Simulation summary

| Compound | Case | Method | Remark | log10 of the relative uptake rate on Mo(110) versus SiO2 at 250 °C | log10 of the relative uptake rate on Mo(110) versus SiO2 at 400 °C | log10 of the relative uptake rate on Mo(110) versus SiO2 at 550 °C |
|---|---|---|---|---|---|---|
| clean Mo(110) vs. amorphous SiO2 with 4.1 OH/nm² | initial uptake of MoCl5 after the inhibitor C6H6 (100 Pa; a layer with a one-molecule gap in each cell wherever it stays), p_precursor = 10 Pa | transition-state theory on r2SCAN+rVV10 (no better than guessing on published processes) | this method missed its lab check on sticking probabilities; first steps on ideal surfaces, not a film's selectivity; one patch of a glass that a learned potential made; the slab has a lower form; this approach missed its lab check on selectivity; uptake on Mo(110) may be too high; uptake on SiO2 may be too low | 1.0 | 1.8 | 2.2 |